compound; space group; method; computed band gap [eV]
Cs₂CuTe₂; C2/m; HSE06; 0.00
GeSiC₃; R3m; rSCAN; 0.00
BaAu2HfSe4; I222; HSE06; 1.99
NaTbO₂; R-3m; HSE06; 4.54